Simulation summary

| crystal | space group | system | theory | remark | result |
|---|---|---|---|---|---|
| cubic LiZrRhSn | No. 216 | - | PET-OMAD-S (machine-learned potential) | - | longitudinal sound velocity vl (polycrystalline) 5.044 km s⁻¹; transverse elastic wave velocity in the polycrystal 2.716 km s⁻¹; θD^el 355.3 K |
| MnGaGe | I4/mmm | (001) surface, 11.5 Å film | HSE06 | - | N(E) within ~0.2 eV of EF 0.264 states/eV per atom; degree of spin polarisation around EF -1.07 %; highest spin moment of any atom 3.653 μB |
| Ga4NPAs2 | Amm2 | Si substituting for As, 1 in 8 | PBEsol | - | energy of substitution 1.3 eV |
| monoclinic CuAsF5 | No. 15 | - | r2SCAN+D4 | not the ground state | V/N 13 Å3/atom |
| La4Sc | I4/mmm | (110) surface, 10.2 Å film | r2SCAN+SOC | - | γ_surf 0.8 J/m² |
| rhombohedral KCaBr3(10-11) surface | No. 148 | 12.5 Å film | PBEsol | - | valence band maximum below the vacuum level 6.2 eV |
| La4YLuO9 | Cm | neutral O interstitial, 30-atom cell, from the pure elements | SevenNet-l3i5 (machine-learned potential) | - | ΔEf 0.5 eV |
| CeSi2 | I41/amd | Al substituting for Si, 1 in 20 | PBEsol | - | energy of substitution 0.4 eV |
| monoclinic Ca4MgNbO6 | No. 12 | - | r²SCAN | - | N(E) within ~0.4 eV of EF 0.360 states/eV per atom; mixing enthalpy with respect to C2/m Mg5NbO6 and C2/m Ca5NbO6 16.96 meV atom⁻¹ |
| Ta2W2SSe7 | Pm | Sc substituting for W (next to 2 S and 4 Se), 1 in 8 | SOGGA11 | - | N(E) within ~0.4 eV of EF 0.416 states/eV per atom |
| monoclinic HfMn2Ga5 | No. 12 | - | HSE06 | - | N(E) within ~0.4 eV of EF 0.268 states/eV per atom; degree of spin polarisation around EF -9.10 %; highest spin moment of any atom 3.684 μB |
| orthorhombic Sn2SeSC2N2F2 | No. 31 | - | optPBE-vdW | - | me* 1.17 m_e |
| tetragonal ordered Ga2GeSe0.5S0.5 | No. 82 | - | mBEEF | doubtful: the cell isn't fully relaxed | V/N 23 Å3/atom |
| cubic MgPdNiIn | No. 216 | - | WC | - | N(E) within ~0.4 eV of EF 0.505 states/eV per atom |
| tetragonal RuSn2 | No. 140 | In dopant on a Ru site (InRu), 1 in 8 | PBEsol | - | N(E) within ~0.4 eV of EF 0.508 states/eV per atom |
| tetragonal Zr4AgZn(110) surface | No. 123 | 6.9 Å film | r²SCAN | - | γ_surf 1.8 J/m² |
| Sc4CoAl3 | P4/mmm | Ir substituting for Co, 1 in 4 | optPBE-vdW | - | N(E) within ~0.4 eV of EF 0.510 states/eV per atom; degree of spin polarisation around EF 5.83 %; net magnetic moment of the simulation cell (spin only) 2.384 μB; highest spin moment of any atom 1.032 μB |
| hexagonal UHg2 | No. 191 | - | HSE06 | - | calculated Eg 0.0 eV |
| MgCd4S5 | R3m | (11-20) surface, 6.2 Å film | EV93 | - | valence band maximum below the vacuum level 5.6 eV |
| hexagonal Sr3AuIn3Ge2(10-10) surface | No. 189 | 19.6 Å film | vdW-DF3-opt2 | - | N(E) within ~0.2 eV of EF 0.370 states/eV per atom |
| V4C2PS | P-6m2 | (11-20) surface, 7.6 Å film | r²SCAN | - | γ_surf 2.2 J/m² |
| hexagonal SrZn2 | No. 194 | Cd dopant on a Zn site (CdZn) (6-fold site), 1 in 24 | HSE06 | - | N(E) within ~0.4 eV of EF 0.453 states/eV per atom |
| K2SCl4Br2 | I4/m | (101) surface, 22.7 Å film | LDA | doubtful: it includes the strain energy of another functional's geometry | γ_surf 0.1 J/m² |
| two-layer pseudowollastonite (CaSiO3) | No. 15 | Au dopant on a Si site (AuSi) (site 2 of 2), 1 in 6 | HSE06 | - | energy of substitution 12.3 eV |
| YSc2Te4 | - | film, in (001) orientation,, about 13 Å thick (on the ordered crystal's own axes), with Se for the outermost Te | HSE06 | - | work function Φ 4.5 eV |
| orthorhombic Cs2Li3GaO4 | No. 72 | Ni dopant on a Li site (NiLi) (site 2 of 2), 1 in 12 | evGW0@r2SCAN | - | calculated largest spacing between adjacent energy levels near the Fermi level 2.555 eV; calculated energy gap between occupied and unoccupied states 2.555 eV |
| trigonal BaMgAu2Al2 | No. 164 | K dopant on a Ba site (KBa), 1 in 9 | r²SCAN | - | N(E) within ~0.4 eV of EF 0.387 states/eV per atom |
| kagome-staircase Ni3V2O8 | - | N dopant on an O site (N_O) (site 2 of 3), 1 in 16 | PBEsol+DMFT | - | largest paramagnetic-state d-shell local moment at long times 1.826 μB; largest instantaneous d-electron local moment 1.878 μB |
| InGa3Se4 | - | Al substituting for Ga (site 3 of 3) in a sheet, 1 in 12 | r2SCAN+rVV10 | doubtful | valence band maximum below the vacuum level 6.2 eV |
| monoclinic La5YP2As4 | No. 12 | - | HSE06 | - | calculated Eg 0.0 eV |
| triclinic Ta7Nb7V7C12P2 | No. 1 | close pair | r²SCAN | doubtful: the reference from which the result counts may be unsound | binding energy Eb of the defect pair (negative for attraction) -1.170 eV |
| hexagonal LiAuC2(11-20) surface | No. 187 | 16.9 Å film | LDA | - | valence band maximum below the vacuum level 6.2 eV |